First-principles data

| crystal | symmetry | functional | shortest distance from N to its first shell of neighbours [Å] | longest distance from N to its first shell of neighbours [Å] |
|---|---|---|---|---|
| AgNCO | P21/m | r2SCAN+D3(BJ) | 1.198 | 1.198 |
| Al2In4NSbAs4 | Pm | r2SCAN | 2.178 | 2.336 |